Simulation summary

## ordered Ti3In0.5Ga0.5N (Fm-3m, No. 225)
PET-OMAD-S (machine-learned potential) results
Debye characteristic temperature from elastic data: 390.2 K

## BaRh2In (R-3m, No. 166)
PBEsol results
Debye characteristic temperature from elastic data: 217.7 K

## MgZn2Se3 (P3m1, No. 156)
PBEsol results
Debye characteristic temperature from elastic data: 255.6 K

## MgHg3S4 (I-42m)
PBEsol results
Debye characteristic temperature from elastic data: 183.6 K

## ZrPb3O8 (C222, No. 21)
PBEsol results
Debye characteristic temperature from elastic data: 242.1 K

## ordered Ba0.5Sr0.5SO4 (R-3, No. 148)
HISS+SOC results
Debye characteristic temperature from elastic data: 325.6 K

## ordered Ga0.5Al0.5BP2 (Amm2, No. 38)
PET-OMAD-S (machine-learned potential) results
Debye characteristic temperature from elastic data: 599.4 K

## InGa2Al3P6 (Pmm2, No. 25)
GFN1-xTB (tight binding) results
Debye characteristic temperature from elastic data: 388.4 K

## TiRh2Li (P4/mmm, No. 123)
HSEsol results
Debye characteristic temperature from elastic data: 424.2 K

## LaAgCdAs2 (P3m1, No. 156)
PBEsol results
Debye characteristic temperature from elastic data: 230.2 K

## MgPt3O6 (Cmmm, No. 65)
r2SCAN results
Debye characteristic temperature from elastic data: 404.2 K

## Sr3BeN2O (P4/mmm, No. 123)
PBEsol results
Debye characteristic temperature from elastic data: 371.3 K

## FeNbO4 (iron(III) niobate) (Cmmm, No. 65)
HSE06 results
remark: not the ground state
Debye characteristic temperature from elastic data: 657.8 K

## TiAgZn (P-6m2, No. 187)
PBEsol results
Debye characteristic temperature from elastic data: 301.9 K

## Cd2BeS2Te (I-4m2, No. 119)
PBEsol results
Debye characteristic temperature from elastic data: 219.7 K

## K2Na2SnO4 (C2/m, No. 12)
PBEsol results
Debye characteristic temperature from elastic data: 379.6 K